Calculated properties

Within r2SCAN+rVV10, BaPbBr4 in P4/mmm is found to have an energy above hull of 44 meV/atom, a cohesive energy of 3.64 eV/atom, a density of 5.26 g/cm³ and a formation energy with spin-orbit coupling of -1.708 eV/atom.